Simulation summary

formula  system  theory  calculated smallest valence-to-conduction band gap at the same k-point [eV]
delafossite copper indium oxide  (11-20) slab, 8.4 Å thick  DFT-PBE  0.211